compound	symmetry	case	method	result
Co2PtNi	Cmmm	-	EAM (force field)	isotropic shear modulus μ (Hill approximation) 60.52 GPa; Young's modulus E in the Hill approximation 164.6 GPa; isotropic Poisson ratio (VRH) 0.360; speed of sound (longitudinal, polycrystalline) 4.586 km/s; transverse acoustic velocity vT in polycrystalline form 2.147 km/s; Debye characteristic temperature from elastic data 316.5 K
Cd2MgSe3	P3m1	+4.5% uniaxial strain along [1-100], other dimensions held	PBEsol	average distance from each atom to its closest neighbor 2.632 Å; d_min(Cd–first shell) 2.655 Å; longest center-to-vertex distance in the Cd coordination polyhedron 2.679 Å